Calculations on As3 Bi1 Ir4 S4 (space group R3, #146) with MN15 (remark: doubtful: it includes the strain energy of another functional's geometry) yield an energy of mixing from IrBiS and IrAsS in the P213 structure of 55.09 meV/atom.